formula & case & functional & remark & result \\
\hline
single Ag adatom on Si(100)-(2×1):H (1 H per Si dimer atom) & - & transition-state theory on PBEsol with r²SCAN+rVV10's prefactor & the same calculation in r2SCAN+rVV10 missed its lab check on barriers; it lies within the top layers, so is no ordinary adatom & k_hop,2 per path, second-easiest direction (T = 25 °C) 0.23 s⁻¹; k_hop,2 per path, second-easiest direction (T = 100 °C) 86 s⁻¹; k_hop,2 per path, second-easiest direction (T = 250 °C) 74000 s⁻¹; k_hop,2 per path, second-easiest direction (T = 400 °C) 3.1e+06 s⁻¹ \\
amorphous InGaZnO4 of low density (4.75 g/cm³) & O atom (bonded to 2 In, 1 Ga and 1 Zn; 3.10 Å from the defect) at an O vacancy (charge 0; the missing O was bonded to 2 In and 1 Zn; nearest metals Zn at 1.6 Å, In at 1.9 Å, In at 2.5 Å, Ga at 3.0 Å and Ga at 3.5 Å) & LAK on r²SCAN geometries & such values missed their lab check; a learned potential made the glass & nuclear quadrupole coupling constant C_Q of ¹⁷O -2.10 MHz \\
H adatom on the Mo(110) surface with an initial Br areal density of 5.3 nm⁻² & slab cell with a surface area of 1.12 nm² & optB88-vdW//rev-vdW-DF2 & the same calculation in rev-vdW-DF2 missed its lab check on clean surfaces & reaction energy of formation from gaseous H2 -0.53 eV; E_ads − E_ads(clean surface), positive if weaker 0.14 eV \\
a rearranged form of amorphous SiO2 with OH, after replacing 4.1 OH per nm² by F & 1.45 nm² cell & r²SCAN+rVV10 & a rebuilt layer, which a real surface needn't reach; from a provisional projection; one patch of a glass that a learned potential made & F-Si ICOHP (avg.), added F attached to 1 Si -9.22 eV; mean F-Si bond order (ICOBI) for added F bonded to 1 Si 0.69 \\
titanium at a Σ = 19 (331)[1-10] symmetrical tilt boundary in an fcc copper bicrystal & solute coverage of one atom per 1.11 nm² & GGA-PBEsol & the same calculation in r2SCAN missed its lab check & E_seg,min (from a bulk Cu substitutional site, negative if bound) -0.36 eV \\
baddeleyite-type hafnium oxide & Na substitutional on Hf, charge state -3, free-carrier scattering neglected, defect concentration 1 × 10²⁰ cm⁻³, directionally averaged & r²SCAN + T-matrix and Boltzmann transport & this method missed its lab check on dopants that give free carriers; the host's anharmonic force constants fit less well than usual & lattice thermal conductivity at room temperature with defect scattering from the mass difference only 12.2 W/m-K \\
unimolecular gas-phase decomposition of HfF2(NH2) to HfF2 + NH2 & - & r²SCAN-D4//ωB97X-D3(BJ) & not checked against measurements; the spin-orbit correction may lower a closed shell slightly too much & ΔE_diss(0 K) 4.55 eV \\
the gas-phase reaction SeH(OiPr) → Se + iPrOH & - & r²SCAN-D4//PBE0-D3(BJ) & not checked against measurements; the products need a change of spin & ΔH^‡(298 K), single step 152.9 kJ/mol \\
Si-Si bond-breaking attack of HF2⁻(aq) on the Si(OH)3-SiH2OH cluster model of silicon & 1 M etchant, 3 more waters treated explicitly, associative channel & r²SCAN-D4/SMD//B3LYP-D4 & this method missed its lab check; the change with temperature is unreliable & log10(k_Eyring/s⁻¹) per bond at 80 °C with 1 mol/L etchant 2.5 \\
Chevrel-phase Mo6SnS8 & crystal structure from r2SCAN & LAK + Boltzmann transport with a constant relaxation time & the same calculation in r2SCAN missed its lab check on Hall coefficients for a constant mean free path; the mean Hall coefficient's sign depends on the scattering that is assumed & ordinary Hall effect (OHE) coefficient in a weak a-axis magnetic field at 295 K (negative for electrons) -2.31 ×10⁻¹⁰ m³/C; low-field ordinary Hall coefficient R_H at 295 K for B ∥ c -1.77 ×10⁻¹⁰ m³/C; orientationally averaged weak-field ordinary Hall coefficient at 295 K -2.13 ×10⁻¹⁰ m³/C \\
free-standing 1T-SnSe2 ML with O2 in place of one Se atom & - & r²SCAN+rVV10 & not checked against measurements & uncharged-defect formation energy (μ from O2 gas and solid Se) -2.45 eV \\
amorphous SiOCN with 11% H (modelled as Si40O40N18C10H14) & one CO molecule, at one cell's bottleneck, in a ring of 11 Si, 1 C, 3 N and 7 O atoms, centred 2.24 Å from the nearest atom of the undisturbed glass, closest contact C to H 2.34 Å, at the transition state & r²SCAN+rVV10 & the glass is a bond-switching model; for the intact gas, which may also react with the glass & highest harmonic frequency of the guest (host atoms fixed) 2150 cm-1; 2nd highest harmonic vibrational wavenumber of the guest in the rigid glass 220 cm-1; harmonic wavenumber ν̃ of the 3rd highest guest mode in a rigid glass matrix 200 cm-1; 4th highest harmonic frequency from the guest-only partial Hessian 170 cm-1; 5th highest harmonic frequency from the guest-only partial Hessian 130 cm-1 \\